Q: What does r²SCAN give for NP₃Pt₂ (No. 4)?
A: The formation energy per atom is -0.4 eV/atom.

Task: estimate the PET-MAD-S 1.6 (machine-learned potential) result for GeO₈SiZr₂ (No. 82).
Answer: direction-averaged lattice contribution to the thermal conductivity at 300 K 10.98 W/(m·K), κ_lat ⊥ c at 300 K 12.73 W/(m·K), c-axis κ_lat at 300 K 7.471 W/(m·K) and mean κ_lat of the monoisotopic crystal at T = 300 K 11.17 W/(m·K)

Q: What does GGA-PBEsol give for the niobium tungsten ruthenium carbide NbW₄RuC₆ (No. 187)?
A: The room-temperature resistivity is 36 μΩ cm.

Q: What does evGW0@PBEsol give for the potassium lithium fluoride KLi₂F₃ (No. 71) (biaxially strained by +0.8% in the (010) plane)?
A: The theoretical electronic band gap is 11.7 eV.